Compound; Symmetry; Case; Theory; Remark; Result
diffusion of the pair of substitutional Pt and a vacancy on Ni sites along the Σ3 (111)[1-10] symmetric tilt grain boundary in CsCl-type NiAl; -; -; PBEsol; "not checked against measurements; a lower path may exist"; "migration barrier (along [1-10]) 2.58 eV; migration barrier (along [11-2]) 2.58 eV; migration barrier in the easiest direction minus the bulk's -0.32 eV; migration barrier in the easiest direction minus the bulk's, plus the segregation energy -0.78 eV"
HfO2; Pca21; N on O's site, on the O site with 3 Hf neighbours at a mean 2.10 Å, net spin 1 μB at charge +2 and 0 μB at charge +1, in a metastable form at charge +1; r2SCAN; this method missed its lab check; "transition level above valence band (+2/+1) 1.30 eV; transition level below conduction band (+2/+1) 3.64 eV"
pristine Ta(110); -; "C atom (bonded to H, N and C, and to Ta of the surface; C-N 1.45 Å, C-C 1.50 Å, C-surface Ta 2.35 Å) of intact adsorbed pyridine, adsorption density 0.81 nm⁻²"; PBEsol ΔSCF on r2SCAN+rVV10 geometries; its lab check passed, but had no case like this; core-level C 1s binding energy (from the Fermi level, calibrated to one measured line) 284.82 eV
4H-SiC; P63mc; Be on Si's site next to vanadium (V, which isn't a vacancy) on Si's site, 4H polytype, charge -2, spin 1/2, on the hexagonal site of Si and the quasi-cubic site of Si, about Cs symmetry, nucleus: C with 2 Si at 1.83 Å, 1 V at 1.85 Å and 1 Be at 1.96 Å, 1.85 Å from the atom with the most spin; r2SCAN on HSE06 geometries; -; net spin on the atom (in its Voronoi cell) -0.065 electrons
the reaction SiCl4* → SiCl3* + Cl* on Si-terminated IrSi(011) (axes b < a < c) precovered with 3.8 PF3 per nm²; -; 1.57 nm² cell; harmonic transition-state theory on optB88-vdW//rev-vdW-DF2; "the same calculation in rev-vdW-DF2 missed its lab check on clean surfaces' barriers; may be too fast, as any rise to the separated fragments isn't counted"; "log10 of the forward rate constant in s⁻¹ (200 °C) -3.5; log10 of the forward rate constant in s⁻¹ (300 °C) -0.8; log10 of the forward rate constant in s⁻¹ (400 °C) 1.1; log10 of the reaction probability per collision from the gas (300 °C, if the layer doesn't block it) -11.7"
amorphous In-Ga-Zn-O (In:Ga:Zn = 2:1:3); -; O atom (bonded to 1 In, 1 Ga and 1 Zn at 1.82 to 2.09 Å), quenched sample no. 7, free of defects; LAK on r2SCAN geometries; "such values missed their lab check; a learned potential made the glass"; quadrupole coupling C_Q of ¹⁷O 4.47 MHz
m-Hf0.5Zr0.5O2 (001) slab in vacuum (P21/c, 6 cation layers); -; Hf/Zr alternating planes, 2×1 cell, bare surfaces, 1 Be_Hf and 1 V_O per 53 Å² cell, dopants in the central layers; r2SCAN+rVV10; not checked against measurements; "mean effective coordination number of Be 3.0; mean bond length of Be 1.571 Å; mean Bader charge of Be 1.73 e; shortest distance from Be to O vacancy 2.80 Å; mean change in the bond vectors far from the dopants 0.14 Å"
cubic CaF2; Fm-3m; decohesion between adjacent (100) planes, fluorite-type structure, stepped cut in a 3.84 × 7.69 Å cell; HSE06 on r2SCAN geometries; "not checked against measurements; may depend on the slab's thickness"; relaxed work of separation (both faces together, for the lowest structure found in r2SCAN) 1.588 J/m²
monoclinic ZrO2; P2_1/c; point defect O_i, N↑ − N↓ equivalent to 1 μB at q = +1 and 0 μB at q = 0; DD-r2SCAN; "one charge is never the lowest (negative U); one vibration describes it poorly; from an extrapolated curve; such values missed their lab check"; Huang Rhys factor (charge +1, from the geometry of charge 0) 45
gaseous Hf(OMe)4(NHMe2); -; name: (dimethylamine)tetramethoxohafnium; G0W0@ωB97X-D3(BJ)//ωB97X-D3(BJ); not checked against measurements; "binding energy of occupied level 1 (counted from the highest, with levels of like energy grouped) 9.5 eV; binding energy of occupied level 2 (counted from the highest, with levels of like energy grouped) 10.2 eV; binding energy of occupied level 3 (counted from the highest, with levels of like energy grouped) 10.6 eV; binding energy of occupied level 4 (counted from the highest, with levels of like energy grouped) 10.9 eV; binding energy of occupied level 5 (counted from the highest, with levels of like energy grouped) 13.5 eV; binding energy of occupied level 6 (counted from the highest, with levels of like energy grouped) 14.3 eV"
silver-doped tetragonal Hf0.5Zr0.5O2 (space group P42/nmc) with Ag on 6.25% of its cation sites and compensating vacancies on 4.69% of its O sites; -; zero stress, one Hf15Zr15Ag2O61 special quasirandom structure (SQS); r2SCAN+rVV10; "not checked against measurements; the tetragonal cell is distorted, and is tetragonal only on average"; mean optical permittivity 4.86
bare θ-TaN(0001), ending in Ta; -; ordered monolayer of the amine C12H27N (R-NH2 → RNH2*, R = dodecyl), 5.38 molecules per nm², 2 per cell; rev-vdW-DF2; "this kind of calculation missed its lab check; such changes were mostly too negative"; change in work function on coating -3.11 eV
substitutional Sc at the Al site 4.1 Å below the Al/Co-terminated CoAl(110) surface; -; -; RPBE on rescaled rev-vdW-DF2 geometries; the same calculation in rev-vdW-DF2 missed its lab check on pure metals; substitution energy (Sc taken from solid Sc, Al returned to solid Al) 0.75 eV
C-doped BP (F-43m, 6.25% of B sites substituted, 2.7×10²¹ cm⁻³); -; without spin-orbit coupling, periodic arrangement of neutral dopant atoms, undoped bulk r2SCAN cell dimensions; HSE06 on r2SCAN geometries; this method missed its lab check; "computed change in the band gap (undoped host with as many electrons in jellium) -0.070 eV; optical effective mass (undoped host with as many electrons in jellium) 0.426 m_e; unscreened plasma energy (undoped host with as many electrons in jellium) 2.95 eV"
Si replacing Al near the interface of an amorphous Al2O3 layer on amorphous SiO2; -; site in the amorphous Al2O3 film, 4.9 Å off interface 2, CN = 5 (O); HSE06; "one site in one model; includes a wider rearrangement of the stack; not converged with the cell's size; this method missed its lab check"; effective correlation energy U (charge 0) -0.80 eV
gas-phase ion-pair formation e⁻ + ScCl3(NMe3) → ScCl3⁻ + NMe3⁺ + e⁻; -; -; PBE0-D3(BJ)//ωB97X-D3(BJ); not checked against measurements; thermochemical threshold energy at 0 K 7.52 eV
added boron atom in amorphous Ti42Si8N50; -; in one cell, at the most stable site, with nearby atoms Si 1.91, Si 1.98, Ti 2.16, Ti 2.28, Ti 2.34, Ti 2.35 Å away; r2SCAN; a learned potential made the glass; "Bader charge of B -2.39 e; rough partial volume of B 4.7 Å³; largest displacement of a host atom (one of Si) 0.78 Å"
N on Si's site with added H near the interface of pseudomorphic Si0.75Ge0.25 on Si(001); -; 3.1 Å into the Si0.75Ge0.25 from interface 1; r2SCAN; "one site in one model; not checked against measurements"; "binding energy (positive if bound) relative to interstitial H 8.3 Å into the Si0.75Ge0.25 (Fermi level at the VBM of Si0.75Ge0.25) 1.91 eV; binding energy (positive if bound) relative to interstitial H 8.3 Å into the Si0.75Ge0.25 (Fermi level at mid-gap of Si0.75Ge0.25) 2.13 eV; binding energy (positive if bound) relative to interstitial H 8.3 Å into the Si0.75Ge0.25 (Fermi level at the CBM of Si0.75Ge0.25) 1.65 eV"
clean wurtzite ZnO(10-10) surface; -; "reaction ZnEt* → Zn* + Et* (further dissociation; following ZnEt2 → ZnEt* + Et*; the grafted Zn is bonded to one O of the surface), lateral cell area of 1.34 nm²"; transition-state theory on HSE06-D3(BJ)//r2SCAN+rVV10; "not checked against measurements; a lower path may exist"; "log10 of the rate constant of crossing the barrier in s⁻¹ (100 °C) -18.6; log10 of the rate constant of crossing the barrier in s⁻¹ (200 °C) -12.0; log10 of the rate constant of crossing the barrier in s⁻¹ (300 °C) -7.7; log10 of the rate constant of crossing the barrier in s⁻¹ (400 °C) -4.6"
trigonal Ni2Al3; P-3m1; decohesion between adjacent (01-12) planes, D5_13-type, Ni/Al termination on both fracture surfaces, cut across a 1.83 Å interplanar gap; RPBE on rescaled r2SCAN geometries; "not checked against measurements; the indices depend on the axes' setting, which may be turned 180° about c from the usual one"; "relaxed work of separation (both faces together, in the 1×1 cell) 3.34 J/m²; rigid work of separation (both faces together, unrelaxed) 3.43 J/m²; peak traction (in rigid separation, estimated at r2SCAN's peak opening) 23.8 GPa"
hexagonal Ti5Si3; P6_3/mcm; point defect Cl_i, in equilibrium with HCl and H2 at 1 bar each, compound phases excluded; RPBE on rescaled r2SCAN geometries; not checked against measurements; "log10 of the solubility in Cl atoms per host atom (100 °C) -4.5; log10 of the solubility in Cl atoms per host atom (400 °C) -5.2; log10 of the solubility in Cl atoms per host atom (800 °C) -5.5"
In2O3 with an amorphous structure; -; O atom (neighbours In at 2.01 Å (which has 6 O), In at 2.10 Å (5 O), In at 2.14 Å (6 O)), quenched sample no. 5, free of defects; HSE06 ΔSCF on r2SCAN geometries; "not checked against measurements; a learned potential made the glass"; core-level O 1s binding-energy shift (relative to its element's mean in the defect-free film) -0.08 eV
(2×1) phase of H-covered Ge(001); -; "reaction SiH2Cl2(g) + H* → SiH2Cl* + HCl(g) (exchange with a surface group; the molecule's Si atom gives one of its own H atoms to the leaving group, and takes the surface's) at a surface Sn atom next to Ge, lateral cell area of 2.56 nm²"; ωB97M-V//r2SCAN+rVV10 with a CCSD(T) cluster correction; not checked against measurements; "adsorption energy before reaction (negative if bound) -0.34 eV; reaction energy (from the separated reactants to the separated products) 0.46 eV; reaction energy (from the separated reactants to the adsorbed products, before desorption) 0.19 eV; desorption energy of the gaseous product 0.27 eV"
initially clean Mo(211) after adsorption of 4.1 N atoms per nm²; -; A = 0.97 nm² per surface cell; r2SCAN+rVV10; "a rebuilt layer, which a real surface needn't reach; from a provisional projection; r2SCAN+rVV10's magnetism here may be an artefact"; "mean ICOHP of the intact back bonds to Mo before the modification (surface Mo bonded to 1 N of the added atoms) -2.24 eV; mean ICOHP of the intact back bonds to Mo after the modification (surface Mo bonded to 1 N of the added atoms) -1.99 eV"